Calculated properties

PtCd2Ga (P6_3/mmc, hexagonal) by r²SCAN -> main component Vzz of the EFG tensor at Pt -3.25 ×10²¹ V/m², η of the EFG at Pt 0.00
YScPtAu (P4mm) by r²SCAN -> main component Vzz of the EFG tensor at Pt -5.43 ×10²¹ V/m², η of the EFG at Pt 0.00, main component Vzz of the EFG tensor at Au -4.74 ×10²¹ V/m², η of the EFG at Au 0.00, magnitude of e²qQ/h at the Au site 62.7 MHz, highest pure quadrupole resonance frequency of gold 31.3 MHz
HgBrF5 (C2/c, monoclinic) by r²SCAN+rVV10 -> main component Vzz of the EFG tensor at Hg -29.9 ×10²¹ V/m², η of the EFG at Hg 0.24, magnitude of e²qQ/h at the Hg site 280 MHz, highest pure quadrupole resonance frequency of mercury 141 MHz
RaAu2O4 (I4_1/a, tetragonal) by r²SCAN -> main component Vzz of the EFG tensor at Au 13.5 ×10²¹ V/m², η of the EFG at Au 0.32, magnitude of e²qQ/h at the Au site 178 MHz, highest pure quadrupole resonance frequency of gold 90.5 MHz